{"formula": "Sc4RuCu2Zn", "sg": "R-3m", "case": "neutral v_{Sc} (next to 4 Cu, 3 Ru, 6 Sc and 1 Zn), pure-element reservoirs, 32-atom supercell", "xc": "PBEsol", "E_form [eV]": 3.0}
{"formula": "MoFe4Pt", "sg": "F-43m", "case": "neutral Fe-on-Pt antisite, 24-atom cell, from the pure elements", "xc": "rMS-RPBEl", "remark": "doubtful: it includes the strain energy of another functional's geometry", "E_form [eV]": 1.3}
{"formula": "Hf3Ti2Ge3", "sg": "P63/mcm", "case": "neutral Ge interstitial, 32-atom cell, from the pure elements", "xc": "PET-MAD-S 1.6 (machine-learned potential)", "E_form [eV]": 0.0}
{"formula": "ScIr2NiB", "sg": "P4/mmm", "case": "neutral v_{Sc}, pure-element reservoirs, 30-atom supercell", "xc": "PBEsol", "E_form [eV]": 5.5}
{"formula": "Mg2Zn5S7", "sg": "R3m", "case": "neutral Mg vacancy (site 2 of 2), 42-atom cell, from the pure elements", "xc": "PBEsol", "E_form [eV]": 5.7}
{"formula": "RbMgBi", "sg": "P4/nmm", "case": "neutral v_{Bi}, pure-element reservoirs, 24-atom supercell", "xc": "SevenNet-0 (machine-learned potential)", "E_form [eV]": 1.5}
{"formula": "Sr2RuGa3", "sg": "P63/mmc", "case": "neutral Sr vacancy, 36-atom cell, from the pure elements", "xc": "r2SCAN", "E_form [eV]": 1.6}
{"formula": "Ga3NP2", "sg": "Imm2", "case": "neutral Ga_{P}, pure-element reservoirs, 30-atom supercell", "xc": "MACE-MPA-0+D3(BJ) (machine-learned potential)", "E_form [eV]": 1.9}
{"formula": "Y4TeSe2", "sg": "R-3m", "case": "neutral v_{Y} (6-fold site), pure-element reservoirs, 28-atom supercell", "xc": "r²SCAN+SOC", "remark": "doubtful: it includes the strain energy of another functional's geometry", "E_form [eV]": 0.9}
{"formula": "ordered Ta0.6Nb0.4N", "sg": "P-6m2", "case": "neutral Ta_{Nb}, pure-element reservoirs, 40-atom supercell", "xc": "r²SCAN-L", "remark": "doubtful: it includes the strain energy of another functional's geometry", "E_form [eV]": 0.0}
{"formula": "WMo3S4Te4", "sg": "Pmm2", "case": "neutral S vacancy (next to 3 Mo), 24-atom cell, from the pure elements", "xc": "LDA", "remark": "doubtful: it includes the strain energy of another functional's geometry", "E_form [eV]": 3.5}
{"formula": "PtAu7", "sg": "Fm-3m", "case": "neutral Au_{Pt}, 32-atom supercell, Au-rich conditions", "xc": "HSE06", "remark": "doubtful: it includes the strain energy of another functional's geometry", "E_form [eV]": 0.0}
{"formula": "Pt3Ni", "sg": "P-6m2", "case": "neutral v_{Pt} (next to 3 Ni and 9 Pt), 36-atom supercell, Pt-rich conditions", "xc": "r²SCAN+rVV10", "remark": "doubtful: it includes the strain energy of another functional's geometry", "E_form [eV]": 1.0}
{"formula": "Ti3Te5", "sg": "P-1", "case": "neutral Te vacancy (site 3 of 5), 32-atom cell, Te-rich", "xc": "r2SCAN", "E_form [eV]": 2.9}
{"formula": "alpha-OsP4", "case": "neutral Li_{i}, 30-atom supercell, P-rich conditions", "xc": "PBEsol", "E_form [eV]": 1.1}
{"formula": "Ba2Cd2Sb3", "sg": "C2/m", "case": "neutral Ba vacancy (6-fold site), 28-atom cell, from the pure elements", "xc": "r²SCAN+SOC", "remark": "doubtful: it includes the strain energy of another functional's geometry", "E_form [eV]": 4.0}